Computed values

We ran LAK + Boltzmann transport with a constant relaxation time on orthorhombic LiSr₂Ge₃ [#58] (at the r2SCAN equilibrium geometry, lattice constants ordered c < a < b) (remark: the same calculation in r2SCAN missed its lab check on Hall coefficients for a constant mean free path; so anisotropic that a polycrystal's value can lie far from the mean; numerically unsure, as it hardly conducts in one direction) and found that its initial slope dρ_H/dB of the ordinary Hall resistivity for B ∥ a at 295 K (negative if electron-like) is 8.96 ×10⁻¹⁰ m³/C, its ordinary R_H (B ∥ b, B → 0, 295 K) is 15.5 ×10⁻¹⁰ m³/C, its R_H (ordinary, B → 0, B ∥ c, T = 295 K, negative if electron-like) is 30.4 ×10⁻¹⁰ m³/C and its direction-averaged initial slope dρ_H/dB of the ordinary Hall resistivity at 295 K (negative if electron-like) is 18.3 ×10⁻¹⁰ m³/C.

We ran ωB97M-V//r2SCAN+rVV10 on the reaction O-H* + Ru(cymene)(chd) → O-Ru(chd)(cymene·H)* (Ru(cymene)(chd) = (1,3-cyclohexadiene)(p-cymene)ruthenium) on SiOCH, modeled as methylated amorphous SiO₂ with 2.8 Si-CH₃ and 1.4 OH per nm² (1.45 nm² of surface per supercell) (remark: not checked against measurements; one patch of a glass that a learned potential made; the slab may have a lower form) and found that its ΔE_rxn (separated reactants → adsorbed products) is -0.24 eV.

When interstitial F at the Σ5 (210)[001] symmetric tilt grain boundary in fluorite NiSi₂ (areal solute density 1/1.30 nm⁻²) is calculated with PBEsol (remark: not checked against measurements; the cut leaves faces that lie above the crystal's plain ones), the solute-induced change in the work of separation per solute atom in the Rice-Wang model, lowest-energy site on either fracture surface (negative = embrittling) is -1.96 eV.

When the reaction O-Hf(C5H5)(NMe2)2* + O3 → O-Hf(C5H5)(NMe2)(NMeCH2-OOOH)* (oxidant's insertion; following O-H* + HfCp(NMe2)3 → O-Hf(C5H5)(NMe2)2* + HNMe2; the grafted Hf is bonded to two O of the surface) on hydroxylated m-HfO₂(-111) with 2.3 terminal and 2.3 bridging OH groups per nm² (slab model with a 1.31 nm² lateral cell) is calculated with rev-vdW-DF2//r2SCAN+rVV10 (remark: not checked against measurements; an electron probably moves on adsorption; the surface has already gained unpaired spins), the pre-reaction adsorption energy, negative when bound is -1.07 eV.

We ran ωB97M(2)//PBE0-D3(BJ) on the gas-phase reaction Se(OiPr)2 → SeH(OiPr) + Me2CO (remark: not checked against measurements) and found that its enthalpy of reaction at 298 K is 11.4 kJ mol⁻¹.

We ran r2SCAN+rVV10 on pseudomorphic Cu on bare TiC(100) (remark: this method missed its lab check on wetting) and found that its differential formation energy per atom of monolayer 1, unstrained bulk metal reference (wetting if negative) is 0.89 eV, its incremental formation energy per atom of layer 2 vs. unstrained bulk metal is -0.44 eV, its incremental formation energy per atom of layer 3 vs. unstrained bulk metal is 0.27 eV, its change in surface energy on adding the first monolayer, relative to the bulk metal is 1.54 J/m² and its energy released per atom on forming the first monolayer from free gas-phase atoms (positive if exothermic) is 3.24 eV.

When the band of the symmetric Mo-O stretch of O bonded to Mo (one mode per cell) at the reacting site after the step Ge-H* + MoO2Cl2 → Ge-MoO2Cl* + HCl on hydrogen-terminated germanium (100)-(2×1) with one hydrogen atom at each end of every dimer (computational cell 1.3 nm² in area) is calculated with rev-vdW-DF2 (remark: the product may have lower forms), the average length of the stretching bonds is 1.698 angstrom.

We ran LAK with a full core hole on r2SCAN geometries on an O atom (neighbours Ga at 1.81 Å (which has 4 O), Ga at 1.84 Å (5 O), Ga at 1.90 Å (5 O)) in amorphous Ga2O3 (defect-free, quenched sample 1, 1 eV broadening, energy scale calibrated to ZnO's measured peak) (remark: such values missed their lab check; a learned potential made the glass) and found that its oxygen K-edge photoabsorption onset (defined by σ reaching 0.25 Mb) is 533.05 eV, its normalized first moment of the O K-edge XAS spectrum over 528–548 eV is 539.24 eV, its 1st peak energy in O K-XANES (of 2 peaks) is 534.8 eV and its O K-edge absorption peak energy (2nd of 2 peaks) is 542.2 eV.

We ran ωB97M-V/SMD//B3LYP-D4 on H₃O⁺-assisted cleavage of the Ti–O bond by HF in water for the Ti(OH)₂F-OTi(OH)₃ cluster model of TiO₂ (pathway with the new ligand coordinating to the metal first, 3 additional explicit waters, preformed etchant complex at 1 mol/L) (remark: this method missed its lab check; the vibrations don't confirm a saddle; includes the metal's uptake of water; the metal may hold too few waters; forms with a further bridge, which can be much lower, were left out) and found that its Gibbs free energy of the first transition state (Ti-F bond formation and 2 H transfers) relative to the separated reactants at 25 °C is 27.3 kJ mol⁻¹.

When wurtzite GaN with Sc on 50% of the cation sites ((0001) film at -2% biaxial strain, one quasi-random Ga24Sc24N48 cell, lowest unconstrained path found for polarization reversal in 48 formula units) is calculated with LDA (remark: not checked against measurements), the activation barrier for ferroelectric switching is 77.6 meV per formula unit.

When an In atom (neighbours O at 2.14, 2.14, 2.17, 2.25, 2.28 and 2.47 Å; nearest metal Zn at 3.02 Å; 5.07 Å from the defect) at an O vacancy (charge +1; the missing O was bonded to 1 In and 2 Ga; nearest metals Ga at 1.7 Å, In at 2.2 Å, Ga at 2.5 Å, Zn at 3.0 Å and Ga at 3.5 Å) in reduced-density amorphous InGaZnO₄ (ρ = 5.53 g cm⁻³) is calculated with HSE06 on r2SCAN geometries (remark: not checked against measurements; a learned potential made the glass; it may ionize in a larger cell; this method's Ga and In couplings were 30 to 70% too small in two measured radicals; the isotropic part lacks core polarization; this form is never the stable one in HSE06), the isotropic ¹¹⁵In HFCC is 47.8 MHz, the weakest principal hyperfine coupling to the indium-115 nucleus is 46.5 MHz, the principal ¹¹⁵In hyperfine coupling constant of intermediate magnitude is 46.6 MHz and the ¹¹⁵In hyperfine interaction along the principal axis of strongest coupling is 50.3 MHz.

When the fluorine–vacancy complex (F_O–V_O) in monoclinic ordered Hf₀.₅Zr₀.₅O₂ [#7] (ordered alloy, ground-state structure in each charge state) is calculated with DD-r2SCAN (remark: the supercell may bias an open shell's anisotropy; not checked against measurements), the slope of the defect formation energy versus biaxial strain in the (001) plane (tensile positive) for charge state 0 is -8 meV/% and the dE_f/dε (uniaxial stress ∥ [100], tensile ε > 0, q = 0) is 14 meV/%.